{"compound": "clean Si(001)-2×1", "system": "band of the rock of SiH2 bonded to two Ge (one mode per cell) at the reacting site after the step SiH2(g) → SiH2* (at the two atoms of one dimer (bare Ge and bare Ge)), 2.4 nm² cell", "method": "r²SCAN+rVV10", "remark": "not checked against measurements; this method's intensities are noisy on Si and Ge, and weak ones by twofold or more; the product may have lower forms", "infrared intensity (per cell, field normal to the surface) [km/mol]": 0.1}
{"compound": "a-SiO2 with 4.1 surface OH sites per nm²", "system": "band of the O-H stretch of OH bonded to Si (2 modes per cell) at the reacting site before the step O-H* + Hf(NEtMe)4 → O-Hf(NEtMe)3* + HNEtMe, 1.5 nm² surface cell", "method": "PBEsol", "remark": "not checked against measurements; one small patch, and a learned potential made the glass; rough, from few k-points", "infrared intensity (per cell, summed over both in-plane directions) [km/mol]": 160}